{"formula": "UAu2Al(010) surface", "sg": "Pnma", "case": "outermost layer Au, subsurface Au", "xc": "DFT (r2SCAN)", "workfunction [eV]": 4.36}
{"formula": "La6N3SeS2(100) surface", "sg": "C2/m", "case": "outermost layer La, subsurface NS", "xc": "DFT (r2SCAN)", "workfunction [eV]": 1.85}
{"formula": "pyrochlore Lu2V2O7(110) surface", "case": "outermost layer 2 O, subsurface LuV", "xc": "DFT (r2SCAN)", "workfunction [eV]": 3.63}
{"formula": "BaAu2Al(100) surface", "sg": "Pnma", "case": "outermost layer Al, subsurface Ba", "xc": "DFT (r2SCAN)", "workfunction [eV]": 3.43}
{"formula": "ErZn12(101) surface", "sg": "I4/mmm", "case": "outermost layer half a layer of Zn, subsurface Zn and 4 Zn", "xc": "DFT (r2SCAN)", "workfunction [eV]": 4.37}
{"formula": "Fe3Co(100) surface", "sg": "I4/mmm", "case": "outermost layer Fe3Co, subsurface Fe3Co", "xc": "DFT (r2SCAN)", "workfunction [eV]": 4.89}
{"formula": "Zn2InGa2(112) surface", "sg": "I4/mmm", "case": "outermost layer Zn, subsurface InGa2", "xc": "DFT (r2SCAN)", "workfunction [eV]": 4.20}
{"formula": "Y7Ru2Te2(001) surface", "sg": "Imm2", "case": "outermost layer Te, subsurface 2 Y (out of Y2Te) and 2 Y", "xc": "DFT (r2SCAN)", "workfunction [eV]": 3.34}